Relaxed structures from a DFT study of these cases:
- an N vacancy with added H near the interface of Si3N4 on the polar faces of GaN
- an N vacancy near the interface of Si3N4 on the polar faces of GaN

They can include metastable forms and reference structures, such as a clean host or a free molecule. Learned potentials proposed many of the starting structures, and made any amorphous part.

A periodic cell (Ga75H22N145Si50), relaxed in HSE06:
292
Lattice="11.4786 0 0 -0.4415 11.4701 0 -0.2932 -0.2245 23.9293" pbc="T T T"
H 7.24 10.292 0.021
N 10.168 1.223 0.445
N 0.035 6.619 0.539
N 9.188 4.394 0.683
N 6.999 1.952 0.814
N 3.846 2.703 0.844
N 0.771 3.555 0.835
N 6.137 4.968 0.768
N 2.174 8.846 0.833
N 10.543 9.624 0.786
N 4.31 11.079 0.78
N 1.694 0.421 0.853
N 3.064 5.761 0.878
N 8.307 7.344 0.927
N 5.266 8.066 0.898
N 7.421 10.391 1.007
Ga 8.743 2.486 1.259
Ga 10.137 7.828 1.349
Ga 9.235 10.959 1.317
Ga 0.412 1.667 1.363
Ga 5.699 3.159 1.417
Ga 10.956 4.859 1.413
Ga 4.757 6.25 1.424
Ga 1.791 7.018 1.362
Ga 0.847 10.171 1.391
Ga 6.536 0.259 1.458
Ga 3.381 0.89 1.461
Ga 2.59 4.072 1.473
Ga 7.851 5.547 1.459
Ga 3.921 9.328 1.498
Ga 7 8.604 1.558
N 0.362 1.72 3.338
N 8.803 2.482 3.273
N 10.972 4.805 3.33
N 1.703 7.073 3.344
N 10.108 7.822 3.307
N 9.223 10.919 3.294
N 6.538 0.177 3.408
N 3.481 0.927 3.412
N 5.659 3.239 3.376
N 2.577 3.982 3.413
N 7.877 5.522 3.375
N 4.822 6.3 3.391
N 3.914 9.349 3.417
N 0.82 10.104 3.361
N 7.001 8.597 3.458
Ga 1.688 0.428 3.994
Ga 10.099 1.214 3.996
Ga 7.018 1.974 3.969
Ga 3.906 2.712 4.038
Ga 0.81 3.485 4
Ga 9.216 4.244 3.98
Ga 6.104 5.008 4.025
Ga 3.03 5.789 3.986
Ga -0.039 6.573 3.996
Ga 8.343 7.311 4.001
Ga 2.126 8.844 4.024
Ga 10.534 9.626 3.968
Ga 7.462 10.408 4.011
Ga 5.231 8.068 4.067
Ga 4.351 11.138 4.071
N 7.015 1.958 5.942
N 9.22 4.241 5.93
N -0.043 6.536 5.93
N 8.318 7.307 5.93
N 10.529 9.608 5.919
N 1.694 0.424 5.966
N 10.103 1.19 5.958
N 3.907 2.714 5.988
N 0.821 3.477 5.953
N 6.112 5.002 5.964
N 3.03 5.783 5.951
N 5.225 8.078 6.002
N 2.132 8.854 5.971
N 7.463 10.39 5.96
N 4.354 11.135 6.016
Ga 10.097 7.814 6.524
Ga 6.575 0.178 6.621
Ga 3.45 0.936 6.635
Ga 0.388 1.7 6.63
Ga 8.775 2.457 6.594
Ga 5.68 3.213 6.601
Ga 2.585 4.002 6.602
Ga 10.988 4.753 6.578
Ga 7.885 5.516 6.555
Ga 4.791 6.279 6.606
Ga 1.719 7.066 6.591
Ga 7.006 8.607 6.581
Ga 3.889 9.35 6.633
Ga 0.798 10.118 6.627
Ga 9.228 10.873 6.617
N 10.083 7.758 8.423
N 8.778 2.45 8.548
N 11.003 4.737 8.529
N 7.874 5.507 8.492
N 1.727 7.079 8.537
N 6.999 8.617 8.528
N 6.576 0.16 8.588
N 3.451 0.935 8.593
N 0.404 1.698 8.601
N 5.675 3.204 8.554
N 2.591 4.005 8.562
N 4.799 6.274 8.555
N 3.877 9.341 8.579
N 0.78 10.11 8.596
N 9.248 10.854 8.571
Ga 9.216 4.258 9.122
Ga -0.043 6.547 9.091
Ga 8.317 7.303 9.074
Ga 5.235 8.075 9.149
Ga 10.11 1.17 9.213
Ga 7.011 1.951 9.202
Ga 3.902 2.727 9.218
Ga 0.849 3.484 9.234
Ga 6.127 4.989 9.16
Ga 3.021 5.793 9.201
Ga 7.498 10.378 9.241
Ga 4.341 11.122 9.195
Ga 1.701 0.398 9.287
Ga 2.102 8.861 9.256
Ga 10.506 9.495 9.27
N -0.042 6.618 11.026
N 8.333 7.358 11.001
N 10.11 1.24 11.149
N 9.216 4.324 11.054
N 6.154 4.985 11.116
N 5.244 8.07 11.091
N 4.334 11.094 11.137
N 7.018 1.958 11.173
N 3.912 2.768 11.177
N 0.854 3.552 11.228
N 3.018 5.834 11.152
N 2.066 8.908 11.236
N 7.568 10.404 11.225
N 1.747 0.451 11.269
Ga 10.136 8.051 11.353
Ga 10.973 4.874 11.624
Ga 6.558 0.14 11.748
Ga 8.803 2.542 11.712
Ga 7.898 5.62 11.685
Ga 4.818 6.264 11.708
Ga 7.025 8.606 11.685
Ga 0.388 1.744 11.848
Ga 5.687 3.217 11.775
Ga 1.67 7.09 11.8
Ga 3.904 9.298 11.753
Ga 3.532 0.968 11.85
Ga 2.621 4.075 11.916
Ga 9.379 11.007 12.081
Ga 0.839 10.235 12.197
H 0.266 1.613 13.397
H 3.811 1.146 13.457
N 10.033 7.896 13.545
N 6.121 0.043 13.576
N 8.949 2.978 13.57
N 10.812 5.242 13.574
N 8.158 5.825 13.607
N 5.039 6.105 13.609
N 6.981 8.291 13.584
N 1.427 7.163 13.745
N 2.954 4.299 13.803
N 4.075 8.684 13.759
H 10.239 8.853 13.846
N 5.569 3.154 13.867
H 0.005 4.582 14.006
N 9.004 0.086 14.071
H 6.538 3.389 14.1
Si 9.18 4.595 14.077
Si 8.37 7.44 14.129
H 4.289 9.621 14.131
N 1.635 9.838 14.057
Si 5.501 7.617 14.196
Si -0.156 6.821 14.258
Si 4.558 4.658 14.36
H 0.45 2.692 14.45
Si 2.422 8.353 14.516
Si 5.56 1.364 14.58
H 9.301 11.07 14.614
Si 6.945 11.256 14.682
Si 8.808 1.776 14.775
N 0.555 3.437 15.146
N 7.209 1.45 15.331
Si 2.184 3.926 15.27
Si 0.931 10.621 15.321
N 1.514 0.83 15.543
N 9.227 4.358 15.742
N 10.696 10.642 15.713
N 8.503 7.92 15.82
N 4.641 0.469 15.92
N 3.37 2.753 15.851
N 5.715 7.662 15.91
N 6.579 10.202 15.945
N 10.103 1.869 15.951
N -0.384 6.816 15.997
N 4.704 4.841 16.095
Si 10.632 3.485 16.178
N 2.823 8.042 16.201
Si -0.107 0.816 16.307
Si 3.022 1.197 16.302
H 9.061 5.136 16.365
N 1.954 5.272 16.404
Si 7.048 8.621 16.434
Si 9.814 7.608 16.899
Si 4.402 7.934 16.919
Si 5.263 10.882 16.936
Si 4.534 3.351 16.992
N 1.314 10.054 16.954
H 6.397 2.053 17.063
Si 3.45 5.406 17.209
Si 0.502 5.768 17.158
Si -0.342 10.213 17.341
N 4.263 9.579 17.548
N 11.078 4.238 17.617
Si 2.533 9.164 17.629
N 5.68 2.358 17.728
H 6.819 6.055 17.834
N 2.593 1.374 17.943
N -0.141 0.329 18.026
N 10.312 8.923 17.951
N 9.404 6.447 18.076
N 4.082 6.701 18.112
N 7.106 8.776 18.15
N 6.849 0.131 18.185
N 3.497 4.016 18.209
H 2.059 0.628 18.36
N 0.609 6.764 18.585
H 8.744 2.158 18.705
Si 7.936 6 18.792
Si 7.374 10.371 18.883
Si 2.681 2.743 18.953
N 9.66 2.221 19.135
Si 10.072 3.9 19.058
Si 5.905 1.287 19.159
N 8.365 4.438 19.338
Si 10.369 0.695 19.44
Si 10.573 6.524 19.37
N 2.125 8.842 19.353
N 8.983 10.681 19.508
Si 6.511 8.13 19.716
Si 10.109 9.303 19.654
Si 4.286 6.279 19.831
Si 1.608 7.266 19.948
N 4.984 -0.063 19.957
N 1.305 3.035 19.975
N 3.824 2.298 20.13
N 10.94 4.992 20.076
N 5.433 4.906 20.184
N 7.505 6.862 20.242
N 2.569 5.863 20.273
N 9.898 7.775 20.319
N 4.906 7.928 20.273
N 6.646 9.757 20.315
N 6.408 2.487 20.366
Si 7.118 4.056 20.439
N 2.148 0.319 20.509
Si 1.132 4.661 20.619
N -0.019 9.891 20.595
Si 1.729 10.063 20.588
Si 3.781 0.734 20.806
Si 4.907 3.366 20.768
Si 4.79 9.744 20.804
N 11.001 0.934 21.147
Si 1.141 1.602 21.059
H -0.372 10.707 21.107
Si 8.696 7.368 21.471
H 0.154 8.22 21.505
N 0.698 7.359 21.552
N 3.15 9.887 21.675
Si 7.269 10.093 21.915
N 8.378 0.278 22.154
N 7.371 4.303 22.176
N 0.776 4.826 22.324
N 8.204 8.74 22.316
N 4.526 3.629 22.422
N 9.548 6.022 22.36
N 5.54 10.149 22.4
H 7.577 0.817 22.5
N 4.084 0.935 22.479
Si 9.815 1.253 22.516
N 1.687 2.301 22.54
N 10.13 3.028 22.525
H 5.498 6.111 22.574
Si -0.166 6.229 22.648
Si 8.976 4.389 22.841
Si 0.388 3.347 23.046
Si 5.794 4.713 22.95
Si 4.062 10.825 22.962
Si 3.436 2.4 23.053
H 1.94 8.626 23.743
H 10.181 9.385 23.697
H 7.962 7.271 23.847
H 5.007 7.891 23.81

A periodic cell (Ga75H22N145Si50, charge -1, net moment 1 μB), relaxed in HSE06:
292
Lattice="11.4786 0 0 -0.4415 11.4701 0 -0.2932 -0.2245 23.9293" pbc="T T T"
H 7.23 10.298 0.015
N 10.166 1.224 0.442
N 0.032 6.619 0.538
N 9.187 4.395 0.68
N 1.691 0.421 0.844
N 6.998 1.954 0.807
N 3.844 2.704 0.841
N 0.768 3.555 0.834
N 6.136 4.969 0.765
N 2.171 8.846 0.825
N 10.541 9.625 0.779
N 4.308 11.08 0.777
N 3.062 5.761 0.87
N 8.305 7.344 0.92
N 5.263 8.066 0.89
N 7.417 10.393 1
Ga 8.741 2.487 1.259
Ga 10.135 7.829 1.346
Ga 9.232 10.96 1.313
Ga 0.41 1.667 1.362
Ga 5.696 3.16 1.415
Ga 10.954 4.859 1.414
Ga 4.755 6.249 1.421
Ga 1.79 7.017 1.36
Ga 0.845 10.171 1.387
Ga 6.533 0.262 1.456
Ga 3.377 0.891 1.458
Ga 2.588 4.073 1.473
Ga 7.849 5.548 1.458
Ga 6.997 8.605 1.55
Ga 3.919 9.328 1.492
N 0.358 1.722 3.333
N 8.8 2.485 3.267
N 10.969 4.805 3.327
N 1.702 7.073 3.337
N 10.107 7.823 3.299
N 9.22 10.921 3.285
N 6.534 0.181 3.4
N 3.476 0.93 3.404
N 5.655 3.242 3.37
N 2.573 3.984 3.409
N 7.875 5.523 3.37
N 4.819 6.299 3.385
N 6.998 8.598 3.447
N 3.912 9.349 3.407
N 0.818 10.105 3.352
Ga 1.684 0.43 3.994
Ga 10.095 1.216 3.994
Ga 7.015 1.978 3.969
Ga 3.903 2.714 4.038
Ga 0.806 3.487 4.003
Ga 9.214 4.247 3.985
Ga 6.103 5.01 4.027
Ga 3.028 5.789 3.988
Ga -0.041 6.574 3.995
Ga 8.341 7.312 3.997
Ga 2.124 8.844 4.022
Ga 10.532 9.628 3.965
Ga 7.457 10.409 4.006
Ga 5.229 8.068 4.061
Ga 4.346 11.14 4.063
N 10.096 1.195 5.948
N 7.011 1.966 5.933
N 9.218 4.246 5.93
N 3.028 5.782 5.946
N -0.044 6.537 5.922
N 8.318 7.309 5.919
N 10.526 9.612 5.909
N 7.454 10.392 5.947
N 1.688 0.428 5.958
N 3.904 2.717 5.983
N 0.815 3.479 5.952
N 6.113 5.006 5.962
N 5.223 8.077 5.989
N 2.132 8.853 5.962
N 4.345 11.138 6
Ga 10.097 7.817 6.523
Ga 6.565 0.185 6.611
Ga 3.444 0.937 6.635
Ga 0.38 1.701 6.635
Ga 8.77 2.461 6.598
Ga 5.676 3.218 6.606
Ga 2.579 4.001 6.608
Ga 10.985 4.759 6.59
Ga 7.885 5.524 6.566
Ga 4.787 6.281 6.608
Ga 1.716 7.065 6.593
Ga 7.005 8.604 6.577
Ga 3.891 9.352 6.626
Ga 0.799 10.119 6.626
Ga 9.22 10.876 6.612
N 10.088 7.764 8.41
N 8.769 2.458 8.544
N 11 4.746 8.537
N 7.877 5.52 8.499
N 1.726 7.073 8.529
N 7 8.609 8.511
N 6.554 0.177 8.561
N 3.442 0.938 8.584
N 0.391 1.696 8.597
N 5.668 3.213 8.554
N 2.582 4.001 8.562
N 4.793 6.273 8.551
N 3.891 9.343 8.561
N 0.792 10.108 8.581
N 9.227 10.86 8.552
Ga 9.214 4.263 9.135
Ga -0.05 6.566 9.115
Ga 8.336 7.321 9.097
Ga 10.094 1.166 9.22
Ga 7.003 1.956 9.205
Ga 3.894 2.725 9.223
Ga 0.837 3.48 9.248
Ga 6.129 4.997 9.166
Ga 3.016 5.788 9.208
Ga 5.241 8.073 9.15
Ga 2.12 8.854 9.25
Ga 7.464 10.383 9.217
Ga 4.331 11.126 9.194
Ga 1.692 0.394 9.295
Ga 10.505 9.508 9.268
N -0.043 6.648 11.041
N 8.373 7.388 11.016
N 10.078 1.205 11.149
N 9.215 4.322 11.064
N 6.165 4.991 11.118
N 5.267 8.047 11.086
N 4.298 11.101 11.134
N 7.005 1.968 11.172
N 3.904 2.759 11.179
N 0.834 3.535 11.238
N 3.021 5.808 11.155
N 2.168 8.856 11.2
N 7.428 10.416 11.161
N 1.724 0.425 11.264
Ga 10.188 8.202 11.41
Ga 10.973 4.895 11.625
Ga 6.506 0.157 11.745
Ga 8.802 2.528 11.724
Ga 7.915 5.646 11.685
Ga 4.818 6.258 11.708
Ga 7.036 8.612 11.68
Ga 3.944 9.285 11.747
Ga 5.679 3.225 11.772
Ga 1.683 7.088 11.8
Ga 3.491 0.955 11.852
Ga 0.355 1.695 11.85
Ga 2.607 4.058 11.917
Ga 9.273 10.888 12.021
Ga 0.836 10.102 12.15
H 0.242 1.599 13.404
H 3.806 1.164 13.464
N 6.095 0.051 13.584
N 8.933 2.982 13.583
N 10.818 5.244 13.581
N 8.164 5.833 13.612
N 5.042 6.1 13.613
N 10.049 7.897 13.579
N 6.99 8.293 13.589
N 2.948 4.294 13.807
N 1.445 7.165 13.755
N 4.101 8.671 13.767
N 5.555 3.161 13.86
H 10.25 8.862 13.859
H 0.01 4.58 14.002
N 8.956 0.12 14.114
H 6.526 3.385 14.097
Si 9.181 4.599 14.079
Si 8.386 7.451 14.129
H 4.309 9.613 14.127
N 1.718 9.846 14.097
Si 5.516 7.611 14.198
Si -0.142 6.826 14.261
H 0.445 2.689 14.448
Si 4.554 4.657 14.357
Si 2.447 8.352 14.528
Si 5.524 1.37 14.577
H 9.277 11.073 14.572
Si 6.917 11.276 14.698
Si 8.781 1.781 14.794
N 0.555 3.426 15.153
N 7.167 1.472 15.347
Si 2.183 3.919 15.273
Si 0.957 10.614 15.322
N 1.51 0.829 15.55
N 9.231 4.363 15.747
N 10.713 10.626 15.711
N 8.506 7.926 15.828
N 4.625 0.462 15.937
N 3.37 2.747 15.858
N 5.725 7.652 15.918
N 10.091 1.869 15.966
N -0.375 6.814 16.007
N 6.56 10.203 15.951
N 4.701 4.837 16.096
Si 10.63 3.481 16.18
N 2.835 8.022 16.221
Si -0.116 0.806 16.293
Si 3.013 1.191 16.311
H 9.076 5.146 16.366
N 1.954 5.262 16.413
Si 7.05 8.625 16.431
Si 9.819 7.611 16.898
Si 4.414 7.926 16.928
Si 5.252 10.878 16.94
Si 4.533 3.348 16.994
N 1.328 10.06 16.975
H 6.382 2.042 17.052
Si 3.452 5.405 17.21
Si 0.503 5.765 17.161
Si -0.33 10.21 17.34
N 11.077 4.236 17.622
Si 2.54 9.154 17.633
N 4.269 9.569 17.566
N 5.68 2.356 17.733
H 6.819 6.057 17.837
N -0.146 0.324 18.023
N 2.584 1.377 17.953
N 10.323 8.921 17.956
N 9.406 6.45 18.079
N 4.094 6.691 18.122
N 6.852 0.129 18.189
N 3.5 4.016 18.215
N 7.11 8.775 18.153
H 2.032 0.637 18.358
N 0.613 6.757 18.595
H 8.762 2.152 18.664
Si 7.938 6.001 18.791
Si 7.375 10.369 18.883
Si 2.677 2.746 18.955
N 9.656 2.219 19.141
Si 10.072 3.898 19.058
Si 5.913 1.285 19.157
N 8.364 4.438 19.338
Si 10.369 0.692 19.435
Si 10.574 6.523 19.371
N 2.129 8.835 19.364
N 8.983 10.677 19.514
Si 6.511 8.13 19.716
Si 10.114 9.302 19.652
Si 4.288 6.276 19.835
N 4.984 -0.059 19.959
N 1.298 3.036 19.977
Si 1.611 7.263 19.955
N 3.811 2.305 20.143
N 10.935 4.991 20.081
N 5.436 4.905 20.191
N 7.506 6.862 20.243
N 2.571 5.859 20.283
N 9.902 7.774 20.323
N 4.909 7.926 20.281
N 6.644 9.756 20.316
N 6.404 2.486 20.368
Si 7.116 4.054 20.438
N 2.147 0.317 20.515
Si 1.128 4.66 20.62
N -0.017 9.889 20.6
Si 1.73 10.06 20.589
Si 3.78 0.738 20.805
Si 4.905 3.365 20.769
Si 4.791 9.744 20.803
N 11 0.933 21.147
Si 1.14 1.601 21.058
H -0.371 10.707 21.109
Si 8.696 7.368 21.469
H 0.156 8.219 21.511
N 0.699 7.358 21.561
N 3.152 9.885 21.678
Si 7.27 10.092 21.914
N 8.377 0.277 22.154
N 7.371 4.301 22.175
N 0.774 4.825 22.326
N 8.204 8.739 22.317
N 4.527 3.629 22.424
N 9.546 6.022 22.362
N 5.541 10.151 22.401
H 7.578 0.814 22.508
N 4.084 0.936 22.48
Si 9.815 1.253 22.513
N 1.685 2.301 22.54
N 10.129 3.028 22.524
H 5.501 6.111 22.573
Si -0.168 6.228 22.649
Si 8.975 4.389 22.84
Si 5.795 4.713 22.948
Si 0.386 3.346 23.045
Si 4.062 10.827 22.96
Si 3.435 2.401 23.051
H 1.937 8.624 23.735
H 10.177 9.385 23.69
H 7.961 7.269 23.841
H 5.003 7.888 23.802

A periodic cell (Ga75H22N145Si50, charge -2), relaxed in HSE06:
292
Lattice="11.4786 0 0 -0.4415 11.4701 0 -0.2932 -0.2245 23.9293" pbc="T T T"
H 7.222 10.306 0.009
N 10.166 1.225 0.437
N 0.032 6.619 0.535
N 9.187 4.395 0.677
N 1.689 0.423 0.834
N 6.995 1.957 0.798
N 3.842 2.706 0.838
N 0.767 3.556 0.831
N 6.136 4.97 0.761
N 2.17 8.847 0.818
N 10.54 9.626 0.772
N 4.306 11.081 0.774
N 3.062 5.762 0.86
N 8.305 7.345 0.913
N 5.261 8.066 0.881
N 7.415 10.396 0.993
Ga 8.738 2.49 1.259
Ga 10.135 7.831 1.343
Ga 9.231 10.961 1.31
Ga 0.409 1.668 1.361
Ga 5.695 3.162 1.415
Ga 10.953 4.859 1.415
Ga 4.753 6.249 1.42
Ga 1.79 7.018 1.359
Ga 0.844 10.174 1.383
Ga 6.531 0.266 1.454
Ga 3.373 0.893 1.456
Ga 2.586 4.076 1.472
Ga 7.849 5.549 1.456
Ga 6.996 8.606 1.542
Ga 3.918 9.328 1.488
N 0.357 1.728 3.325
N 8.797 2.493 3.261
N 10.968 4.81 3.324
N 1.701 7.075 3.33
N 10.107 7.827 3.291
N 0.818 10.11 3.344
N 9.218 10.927 3.277
N 6.53 0.188 3.393
N 3.473 0.936 3.397
N 5.653 3.248 3.366
N 2.57 3.988 3.405
N 7.874 5.528 3.364
N 4.817 6.302 3.378
N 6.997 8.601 3.436
N 3.911 9.353 3.398
Ga 1.681 0.436 3.994
Ga 10.093 1.224 3.991
Ga 7.013 1.986 3.969
Ga 3.901 2.72 4.041
Ga 0.804 3.492 4.009
Ga 9.213 4.254 3.99
Ga 6.104 5.016 4.03
Ga 3.026 5.793 3.993
Ga -0.042 6.579 3.996
Ga 8.342 7.318 3.995
Ga 2.124 8.847 4.019
Ga 10.532 9.633 3.963
Ga 7.453 10.413 4
Ga 5.229 8.071 4.058
Ga 4.341 11.145 4.059
N 1.683 0.44 5.949
N 10.093 1.21 5.937
N 7.008 1.978 5.926
N 9.217 4.258 5.929
N 3.027 5.786 5.944
N -0.045 6.545 5.915
N 8.322 7.318 5.909
N 10.525 9.623 5.898
N 7.444 10.398 5.932
N 3.901 2.725 5.981
N 0.81 3.487 5.953
N 6.115 5.016 5.961
N 5.224 8.08 5.979
N 2.134 8.856 5.951
N 4.338 11.146 5.989
Ga 10.098 7.827 6.532
Ga 6.557 0.195 6.601
Ga 3.438 0.944 6.638
Ga 0.375 1.708 6.642
Ga 8.768 2.474 6.601
Ga 5.673 3.229 6.611
Ga 2.575 4.008 6.617
Ga 10.985 4.774 6.605
Ga 7.888 5.54 6.579
Ga 4.786 6.287 6.614
Ga 1.712 7.07 6.6
Ga 7.008 8.607 6.577
Ga 3.894 9.356 6.623
Ga 0.802 10.125 6.623
Ga 9.211 10.888 6.598
N 10.096 7.788 8.408
N 6.535 0.199 8.541
N 8.762 2.475 8.543
N 11 4.764 8.542
N 7.883 5.543 8.504
N 4.792 6.278 8.55
N 1.728 7.076 8.524
N 7.005 8.612 8.499
N 3.906 9.349 8.548
N 9.201 10.882 8.518
N 3.432 0.948 8.582
N 0.382 1.7 8.601
N 5.662 3.228 8.554
N 2.574 4.005 8.565
N 0.81 10.114 8.559
Ga 9.215 4.282 9.143
Ga 8.368 7.351 9.147
Ga 10.078 1.168 9.218
Ga 6.997 1.968 9.203
Ga 3.888 2.731 9.228
Ga 6.138 5.013 9.174
Ga 3.012 5.794 9.217
Ga -0.058 6.602 9.165
Ga 5.255 8.075 9.154
Ga 2.135 8.852 9.243
Ga 7.438 10.392 9.188
Ga 4.32 11.133 9.19
Ga 1.682 0.388 9.304
Ga 0.825 3.488 9.262
Ga 10.498 9.535 9.27
N 8.394 7.418 11.037
N 10.041 1.18 11.148
N 9.218 4.327 11.07
N 6.176 4.993 11.12
N -0.017 6.659 11.058
N 5.293 8.034 11.085
N 7.306 10.431 11.111
N 4.262 11.11 11.129
N 6.993 1.979 11.169
N 3.895 2.749 11.183
N 3.037 5.787 11.159
N 2.267 8.811 11.173
N 1.7 0.386 11.278
N 0.818 3.509 11.251
Ga 10.979 4.928 11.619
Ga 10.33 8.669 11.588
Ga 6.452 0.181 11.734
Ga 8.795 2.537 11.721
Ga 7.938 5.686 11.677
Ga 4.827 6.254 11.706
Ga 7.062 8.609 11.676
Ga 3.992 9.275 11.74
Ga 3.457 0.948 11.848
Ga 5.672 3.237 11.767
Ga 1.687 7.079 11.794
Ga 0.324 1.655 11.852
Ga 2.593 4.049 11.914
Ga 9.103 10.84 11.933
Ga 0.904 9.968 12.115
H 0.204 1.566 13.41
H 3.831 1.18 13.476
N 6.073 0.037 13.581
N 8.923 2.981 13.584
N 10.818 5.24 13.589
N 8.162 5.832 13.62
N 5.046 6.094 13.617
N 6.999 8.299 13.603
N 10.06 7.904 13.672
N 2.946 4.283 13.811
N 1.46 7.156 13.77
N 4.12 8.657 13.775
N 5.55 3.159 13.858
H 0.012 4.573 13.994
H 10.245 8.836 14.047
N 8.929 0.121 14.096
H 6.522 3.377 14.094
Si 9.18 4.598 14.076
Si 8.397 7.448 14.133
H 4.322 9.603 14.128
N 1.77 9.845 14.114
Si 5.53 7.603 14.199
Si -0.134 6.821 14.266
H 0.443 2.678 14.446
Si 4.554 4.652 14.352
Si 2.466 8.34 14.531
H 9.266 11.062 14.498
Si 5.493 1.36 14.56
Si 6.899 11.269 14.69
Si 8.765 1.773 14.784
N 0.557 3.406 15.159
N 7.147 1.462 15.339
Si 2.182 3.907 15.274
Si 0.975 10.6 15.317
N 1.509 0.817 15.551
N 9.23 4.353 15.749
N 10.724 10.605 15.699
N 8.5 7.91 15.849
N 4.616 0.45 15.946
N 3.37 2.735 15.864
N 5.729 7.638 15.926
N 10.082 1.854 15.959
N -0.366 6.797 16.024
N 6.555 10.196 15.952
N 4.701 4.828 16.097
Si 10.626 3.467 16.175
N 2.842 8.005 16.234
Si -0.122 0.789 16.274
Si 3.009 1.179 16.315
H 9.085 5.141 16.362
N 1.954 5.245 16.423
Si 7.049 8.617 16.432
Si 9.822 7.596 16.899
Si 4.42 7.916 16.934
Si 5.248 10.869 16.938
H 6.374 2.025 17.041
Si 4.535 3.339 16.992
N 1.334 10.054 16.982
Si 3.455 5.397 17.21
Si 0.503 5.751 17.165
Si -0.326 10.197 17.331
N 11.074 4.22 17.624
Si 2.545 9.142 17.633
N 4.273 9.559 17.576
N 5.683 2.347 17.732
H 6.82 6.051 17.84
N -0.154 0.311 18.012
N 2.577 1.369 17.957
N 10.329 8.911 17.958
N 9.409 6.441 18.089
N 4.101 6.679 18.129
N 6.856 0.122 18.191
N 3.507 4.008 18.22
N 7.107 8.77 18.157
H 2.012 0.636 18.354
H 8.774 2.139 18.633
N 0.617 6.74 18.605
Si 7.939 5.994 18.793
Si 7.375 10.361 18.883
Si 2.676 2.741 18.953
N 9.651 2.208 19.141
Si 10.07 3.889 19.055
Si 5.918 1.278 19.153
N 8.362 4.429 19.339
Si 10.368 0.682 19.426
Si 10.575 6.513 19.376
N 2.131 8.825 19.368
N 8.983 10.667 19.516
Si 10.117 9.295 19.649
Si 6.511 8.125 19.716
Si 4.29 6.269 19.838
N 4.984 -0.062 19.96
N 1.297 3.03 19.976
Si 1.613 7.254 19.958
N 3.804 2.302 20.148
N 10.931 4.979 20.085
N 5.438 4.898 20.194
N 7.506 6.857 20.246
N 2.574 5.852 20.29
N 9.906 7.769 20.326
N 4.91 7.92 20.287
N 6.643 9.752 20.318
N 6.401 2.479 20.369
Si 7.115 4.046 20.437
N 2.147 0.31 20.518
Si 1.126 4.654 20.62
N -0.016 9.883 20.601
Si 1.731 10.054 20.588
Si 3.779 0.734 20.804
Si 4.904 3.359 20.768
Si 4.792 9.74 20.803
N 10.999 0.929 21.143
Si 1.139 1.596 21.056
H -0.37 10.702 21.108
Si 8.697 7.365 21.468
H 0.159 8.214 21.512
N 0.701 7.354 21.565
N 3.153 9.882 21.679
Si 7.27 10.089 21.913
N 8.377 0.274 22.152
N 7.371 4.295 22.174
N 0.773 4.822 22.325
N 8.205 8.736 22.315
N 4.526 3.626 22.423
N 9.546 6.018 22.361
N 5.541 10.149 22.401
H 7.58 0.808 22.513
N 4.083 0.934 22.478
Si 9.815 1.25 22.509
N 1.684 2.299 22.538
N 10.129 3.025 22.521
H 5.502 6.107 22.568
Si -0.168 6.225 22.65
Si 8.975 4.386 22.838
Si 5.795 4.71 22.945
Si 3.433 2.399 23.049
Si 0.385 3.343 23.044
Si 4.062 10.825 22.959
H 1.935 8.623 23.729
H 10.175 9.386 23.683
H 7.962 7.269 23.834
H 4.999 7.886 23.793
